Simulation summary

Task: estimate the DFT-HSE06 result for CaZn3O4 [No. 38].
Answer: clamped-ion dielectric permittivity ε(∞) 3.73, index of refraction (n) 1.93, birefringence Δn 0.051, reflectivity below the band gap 0.101 and αel 11.4 Å³ per formula unit

Task: estimate the r2SCAN+U result for MgNiF6 [R-3] (at 300 K).
Answer: κL along a 9.4 W/m·K, lattice thermal conductivity along the b axis 9.4 W/m·K and c-axis phonon thermal conductivity kph 13 W/m·K

Q: What does r2SCAN+rVV10 give for Ba3AlP3 [No. 64] (600 K)?
A: The force from third-order IFCs as % of that from second-order IFCs at classical thermal displacements is 29, the 4ph percentage of the scattering rate of heat-carrying modes is 12 and the percentage contribution of tunneling to thermal conductivity is 26.

Q: What does r2SCAN+rVV10 and r2SCAN give for Cs2Pd3S4 [Fmmm]?
A: The frequency ω of the strongest infrared-active mode is 297 cm-1, the intensity of the strongest IR band is 187 km/mol, the ΣI_IR is 628 km/mol and the largest ωLO among the polar modes is 315 cm-1.

Q: What does r2SCAN+rVV10 give for C4H6CdO2S4 [No. 15]?
A: The mean onsite force constant of the cadmium atoms is 82 N/m, the mean onsite force constant of the hydrogen atoms is 231 N/m, the mean onsite force constant of the carbon atoms is 681 N/m, the mean onsite force constant of the oxygen atoms is 478 N/m and the mean onsite force constant of the sulfur atoms is 206 N/m.

Task: estimate the DFT-r2SCAN result for double perovskite strontium magnesium molybdenum oxide [No. 14].
Answer: rms vibrational amplitude of Sr in the a direction at 298 K 0.087 angstrom, rms displacement of Sr along the b axis at 298 K 0.093 angstrom, r.m.s. amplitude of thermal vibration of Sr along the c-axis at T = 298 K 0.090 angstrom, rms vibrational amplitude of Mg in the a direction at 298 K 0.068 angstrom, rms displacement of Mg along the b axis at 298 K 0.067 angstrom and r.m.s. amplitude of thermal vibration of Mg along the c-axis at T = 298 K 0.070 angstrom

Q: What does DFT-r2SCAN give for SrWON2 [No. 29]?
A: The frequency ω of the strongest infrared-active mode is 772 cm-1, the intensity of the strongest IR band is 1704 km/mol, the ΣI_IR is 10233 km/mol and the largest ωLO among the polar modes is 1032 cm-1.

Q: What does r2SCAN+rVV10 give for BiCuP2Se6 [No. 148] (300 K)?
A: The force from third-order IFCs as % of that from second-order IFCs at classical thermal displacements is 18, the 4ph percentage of the scattering rate of heat-carrying modes is 13 and the percentage contribution of tunneling to thermal conductivity is 12.

Task: estimate the HSE06+SOC result for p-type transport in dilithium oxide [No. 136].
Answer: Seebeck coefficient S at T = 600 K and doping concentration 1e+18 cm⁻³ 704 uV/K, Seebeck coefficient S at T = 600 K and doping concentration 1e+19 cm⁻³ 506 uV/K, Seebeck coefficient S at T = 600 K and doping concentration 1e+20 cm⁻³ 311 uV/K and Seebeck coefficient S at T = 600 K and doping concentration 1e+21 cm⁻³ 141 uV/K

Task: estimate the r2SCAN+U result for MnOF [Imma] (at 300 K).
Answer: phonon frequency below which 50% of the heat is carried 89 cm-1 and phonon frequency below which 90% of the heat is carried 300 cm-1

Q: What does r2SCAN+rVV10 give for BaSr2As2 [No. 164] (300 K)?
A: The median mean free path of heat-carrying phonons is 22 nm, the median heat-carrier speed is 2.2 km/s and the median relaxation time of heat-carrying phonons is 9.3 ps.

Task: estimate the DFT-r2SCAN result for Cd4Al6MoO16 [No. 217] (remark: has imaginary modes).
Answer: εs 6.6

Q: What does DFT-r2SCAN give for PrOs2B2 [No. 70]?
A: The vib. free energy (50 K) is 55 meV atom⁻¹, the vib. free energy (100 K) is 52 meV atom⁻¹, the vib. free energy (200 K) is 37 meV atom⁻¹, the vib. free energy (298 K) is 13 meV atom⁻¹, the vib. free energy (600 K) is -96 meV atom⁻¹ and the vib. free energy (1000 K) is -298 meV atom⁻¹.

Q: What does DFT-r2SCAN give for RbBi(SCN)4 [No. 18]?
A: The specific heat capacity at constant volume cV (T = 298 K) is 0.492 kJ/(kg K).

Q: What does DFT-r2SCAN give for SrPuO4 [No. 12] (remark: without LO-TO splitting)?
A: The ω_max(Γ) is 653 cm-1.

Task: estimate the HSE06+SOC result for holes in Mg(ClO3)2·2H2O [P21/c].
Answer: Seebeck coefficient S at T = 300 K and doping concentration 1e+18 cm⁻³ 672 uV/K, Seebeck coefficient S at T = 300 K and doping concentration 1e+19 cm⁻³ 474 uV/K, Seebeck coefficient S at T = 300 K and doping concentration 1e+20 cm⁻³ 286 uV/K and Seebeck coefficient S at T = 300 K and doping concentration 1e+21 cm⁻³ 144 uV/K

Task: estimate the r2SCAN+U result for Ba2Co(AsO4)2 [P-1] (at 300 K).
Answer: lattice contribution to the thermal conductivity along a within one grain of size 100 nm 1.9 W/m·K, lattice thermal conductivity along the b axis within a single 100 nm grain 1.4 W/m·K and κL along c in a single 100 nm grain 1.2 W/m·K

Q: What does r2SCAN+rVV10 and r2SCAN give for Ag2CdSnS4 [Pmn21] (remark: signs depend on the cell's orientation)?
A: The piezoelectric tensor component e15 is -0.20 C/m², the piezoelectric tensor component e24 is -0.23 C/m², the piezoelectric tensor component e31 is -0.20 C/m², the piezoelectric tensor component e32 is -0.27 C/m² and the piezoelectric tensor component e33 is 0.48 C/m².

Q: What does r2SCAN+rVV10 give for SbOSe [No. 5] (300 K)?
A: The median speed of heat-carrying phonons along the highest-κ direction is 1.4 km/s and the median relaxation time τ of the heat carriers in the direction of maximum thermal conductivity is 6.1 ps.

Q: What does DFT-r2SCAN give for Cu2MgTiS4 [No. 121]?
A: The average energy of the polar longitudinal-optic modes is 46 meV.

Q: What does HSE06+SOC give for p-type transport in mercury dibromide [No. 164]?
A: The highest power factor normalised by the relaxation time at 300 K is 34 ×10¹⁰ W/(m K² s), the highest power factor normalised by the relaxation time at 600 K is 67 ×10¹⁰ W/(m K² s) and the highest power factor normalised by the relaxation time at 900 K is 84 ×10¹⁰ W/(m K² s).

Q: What does HSE06+SOC give for p-type transport in Al2GeTe4 [No. 82]?
A: The Seebeck coefficient S at T = 900 K and doping concentration 1e+18 cm⁻³ is 392 uV/K, the Seebeck coefficient S at T = 900 K and doping concentration 1e+19 cm⁻³ is 482 uV/K, the Seebeck coefficient S at T = 900 K and doping concentration 1e+20 cm⁻³ is 291 uV/K and the Seebeck coefficient S at T = 900 K and doping concentration 1e+21 cm⁻³ is 101 uV/K.

Q: What does HSE06+SOC give for holes in HgSnS [Cmcm]?
A: The Seebeck coefficient S at T = 300 K and doping concentration 1e+18 cm⁻³ is -16 uV/K, the Seebeck coefficient S at T = 300 K and doping concentration 1e+19 cm⁻³ is -16 uV/K, the Seebeck coefficient S at T = 300 K and doping concentration 1e+20 cm⁻³ is -6 uV/K and the Seebeck coefficient S at T = 300 K and doping concentration 1e+21 cm⁻³ is 14 uV/K.

Q: What does DFT-r2SCAN give for KAsOF4 [No. 14]?
A: The single-axis rms displacement u_rms (K, 0 K) is 0.065 angstrom, the single-axis rms displacement u_rms (As, 0 K) is 0.042 angstrom, the single-axis rms displacement u_rms (O, 0 K) is 0.060 angstrom and the single-axis rms displacement u_rms (F, 0 K) is 0.071 angstrom.